Simulation summary

aluminum (111) surface, bare before adsorption, with 3.6 × 10¹⁴ N atoms/cm² adsorbed, reaction NH3(g) → N(surface) + 3/2 H2(g), 0.83 nm² cell by r2SCAN+rVV10 (remark: this method missed its lab check; a rebuilt layer, which a real surface needn't reach) -> cumulative average reaction energy up to this coverage, starting from zero -0.71 eV